Benchmark for Nb5SiB2 (I4/mcm)

Band gap
- calculated, r2SCAN: 0.00 eV
- calculated, PBE: 0.00 eV
- calculated, PBEsol: 0.00 eV
- experiment: 0 eV (Mo5SiB2 type (T2 phase), a metal, no gap)